First-principles data

Compound & Space group & Theory & Reflectance at 450 nm [%] & Reflectance at 550 nm [%] & Reflectance at 633 nm [%] & Reflectance at 650 nm [%] \\
\hline
Cu2 Mg1 Pt1 & I-4m2 & DFT (r2SCAN) & 56 & 63 & 66 & 66 \\
As1 Ru5 V2 & Pbam & DFT (r2SCAN) & 66 & 65 & 65 & 65 \\
Au1 Ga1 Sn2 & R3m & DFT (r2SCAN) & 72 & 72 & 75 & 76 \\
Ca1 La2 Sn9 & P4/mmm & DFT (r2SCAN) & 69 & 74 & 77 & 77 \\
La6FeBi2 & Fm-3m & r²SCAN+rVV10 & 45 & 54 & 47 & 46 \\
Ir2 Mg8 Pd1 & Immm & DFT (r2SCAN) & 51 & 60 & 63 & 63 \\
Al8C3N4 & R-3m & DFT (r2SCAN) & 16 & 16 & 14 & 14 \\
Pd2 Pt2 Ta3 & Cmmm & DFT (r2SCAN) & 53 & 58 & 61 & 62 \\
Bi2 Rh1 & C2/m & r²SCAN+rVV10 & 54 & 57 & 58 & 58 \\
Ga1 Rh1 Zr6 & R-3 & DFT (r2SCAN) & 57 & 66 & 67 & 67 \\
Ge3 La2 Ni4 Sn1 & P-4m2 & DFT (r2SCAN) & 39 & 46 & 48 & 48 \\
Hf4 Ir3 Zn1 & I4/mmm & DFT (r2SCAN) & 41 & 44 & 54 & 55 \\
Pt4 Rh4 Sn1 & I4/mmm & DFT (r2SCAN) & 65 & 70 & 71 & 72 \\